Simulation summary

[PET-OMAD-S (machine-learned potential)] In3P2As (space group P-3m1), C substituting for P, 1 in 8: substitution energy = 3.39 eV
[PBEsol] B4N3As (space group Pmm2), Zn substituting for B (next to 3 N), 1 in 16: substitution energy = 1.97 eV
[PBE] CdSnAs2 (space group R-3m), Zn substituting for Cd, 1 in 7 (remark: doubtful: it includes the strain energy of another functional's geometry): substitution energy = 0.21 eV
[PBE+D3(BJ)] trigonal ordered W0.5Mo0.5S1.25Se0.75 (space group P3m1, No. 156), Cl on the S site (Cl_S) (site 4 of 5), 1 out of 15: substitution energy = 1.57 eV
[PET-MAD-S 1.6 (machine-learned potential)] monoclinic TiSn3S4Se4 (space group Cm, No. 8), Br on the S site (Br_S) (site 2 of 3), 1 out of 8: substitution energy = -0.73 eV
[MACE-MPA-0 (machine-learned potential)] tetragonal Si5C (space group I-4m2, No. 119), N on the C site (N_C), 1 out of 5 (remark: doubtful: it relaxed to a cell whose proportions differ from the given one's by over 8%): substitution energy = -0.63 eV
[PBE] rhombohedral Zr4C3N (space group R-3m, No. 166), O on the N site (O_N), 1 out of 4: substitution energy = -1.89 eV
[LDA] HfSTe (space group P3m1), As substituting for S, 1 in 9 (remark: doubtful: it includes the strain energy of another functional's geometry): substitution energy = 1.90 eV
[WC] B5P3As2 (space group Imm2), Ge substituting for P (site 2 of 2), 1 in 9 (remark: doubtful: it includes the strain energy of another functional's geometry): substitution energy = 1.94 eV
[r2SCAN] orthorhombic Ga2AlP2Sb (space group Imm2, No. 44), Fe on the Ga site (Fe_Ga) (next to 2 P and 2 Sb), in-plane biaxial strain of -2.25%, (001)-oriented ({001} in the tetragonal setting), 1 of 10 sites doped (remark: doubtful: it includes the strain energy of another functional's geometry): substitution energy = 1.31 eV
[MACE-MPA-0 (machine-learned potential)] CSi7 (space group Pmm2), Al substituting for C, 1 in 4: substitution energy = -0.86 eV
[PBE] tetragonal PtS (space group P42/mmc, No. 131), As on the S site (As_S), -1% (001) epitaxial strain, dopant fraction 1/16 (remark: doubtful: it includes the strain energy of another functional's geometry): substitution energy = 1.16 eV